DFT results

* Se1 Te1 W1 (Pmmn, No. 59): r2SCAN+rVV10 formation energy from the elements -0.33 eV atom⁻¹
* Bi3 La4 Te1 (I4/mmm, No. 139): MACE-MPA-0 (machine-learned potential) formation energy from the elements -1.24 eV atom⁻¹
* Fe1 Ge2 Na1 O6 (C2/c, No. 15): DFT (PBEsol) (remark: not the ground state) formation energy from the elements -1.63 eV atom⁻¹
* Mg2 Pb8 S1 Se4 Te5 (Amm2, No. 38): DFT (r2SCAN) formation energy from the elements -0.65 eV atom⁻¹
* Co1 Fe1 Rh8 (Cmmm, No. 65): DFT (r2SCAN) (remark: doubtful: it includes the strain energy of another functional's geometry) formation energy from the elements -0.01 eV atom⁻¹
* Pd3AuBi6Sb2 (R-3): hybrid DFT (HSE06) (remark: doubtful: it includes the strain energy of another functional's geometry) formation energy from the elements -0.24 eV atom⁻¹
* Cd2 O7 V2 (C2/m, No. 12): DFT (PBEsol) formation energy from the elements -1.99 eV atom⁻¹
* Ba1 Ir2 Sr1 (Pmc2$_{1}$, No. 26): DFT (PBEsol) formation energy from the elements -0.15 eV atom⁻¹
* Au1 Ir2 La3 Mg3 (P$\bar{6}$2m, No. 189): PET-OMAD-S (machine-learned potential) formation energy from the elements -0.66 eV atom⁻¹
* Cd1 Ga4 S1 Sb4 (R3m, No. 160): hybrid DFT (HSE06) formation energy from the elements -0.34 eV atom⁻¹
* Ta2TiNb3W8Cr2 (Pm): hybrid DFT (HSE06) (remark: doubtful: it includes the strain energy of another functional's geometry) formation energy from the elements 0.15 eV atom⁻¹
* Y2Sc3GaN6 (C2/m): MACE-MPA-0 (machine-learned potential) formation energy from the elements -1.47 eV atom⁻¹
* Mo4 S1 Se1 Te14 W4 (P1, No. 1): rev-vdW-DF2 formation energy from the elements -0.22 eV atom⁻¹
* SiTe (Cmc21): optPBE-vdW formation energy from the elements 0.02 eV atom⁻¹
* Ba1 Mg1 O2 (Pnma, No. 62): DFT (r2SCAN) (remark: doubtful: it includes the strain energy of another functional's geometry) formation energy from the elements -2.85 eV atom⁻¹
* Mo1 Si1 Ta1 (P$\bar{6}$2m, No. 189): rev-vdW-DF2 (remark: doubtful: it includes the strain energy of another functional's geometry) formation energy from the elements -0.51 eV atom⁻¹
* In1 Nb1 O3 (R$\bar{3}$, No. 148), two-dimensional structure, 1L: hybrid DFT (HSE06) (remark: doubtful: it includes the strain energy of another functional's geometry) formation energy from the elements -2.15 eV atom⁻¹
* C1 Cr1 N3 Ti3 (R3m, No. 160): DFT (PBEsol) formation energy from the elements -1.34 eV atom⁻¹
* Ga2 La1 Sc1 (P4/mmm, No. 123): DFT (r2SCAN) formation energy from the elements -0.65 eV atom⁻¹
* Ga1 In1 Te2 (P$\bar{3}$m1, No. 164): optB88-vdW (remark: doubtful: it includes the strain energy of another functional's geometry) formation energy from the elements -0.32 eV atom⁻¹
* Ba1 O6 V2 (P2$_{1}$/c, No. 14): optPBE-vdW (remark: doubtful: it includes the strain energy of another functional's geometry) formation energy from the elements -2.83 eV atom⁻¹; vs observed: Ba1 O6 V2 (C222): formation enthalpy = -2282 kJ/mol (298 K)
* Ti4C2SnPb (P2/m): PET-MAD-S 1.6 (machine-learned potential) formation energy from the elements -0.75 eV atom⁻¹
* CaIrSn (P4/nmm): MACE-MPA-0 (machine-learned potential) formation energy from the elements -0.54 eV atom⁻¹
* Ba1 Pt1 Zn1 (P$\bar{6}$m2, No. 187): hybrid DFT (HSE06) (remark: doubtful: it includes the strain energy of another functional's geometry) formation energy from the elements -0.71 eV atom⁻¹